Calculated properties

GGA-PBEsol predicts that the (001) surface of Np2Se5 in P42/nmc (10.3 Å film) has a WF of 4.39 eV.
r2SCAN+SOC predicts that the (10-10) surface of TaNbN2 in P-62m (5.9 Å film) has a WF of 4.30 eV.
r2SCAN+SOC predicts that an InCuAu3(001) slab in P21/c (8.3 Å film) has a WF of 4.55 eV.
HSE predicts that a Cu2PdY3(110) slab in P4/mmm (9.7 Å film) has a WF of 3.17 eV.
r²SCAN gives a thin (100)-oriented layer of AlZnAu2La (about 8 Å thick, with Ga for the outermost Al) a WF of 3.72 eV.
GGA-PBEsol gives a PdRh2Ti3(101) slab in P4/mmm (11.2 Å film) a WF of 4.13 eV.
r²SCAN gives a thin (100)-oriented layer of PdMnYSi2 (about 8 Å thick, with Fe for the outermost Mn) (remark: doubtful) a WF of 4.23 eV.
GGA-PBEsol predicts that a Cu2Pt(11-20) slab in P-3m1 (6.7 Å film) has a WF of 4.72 eV.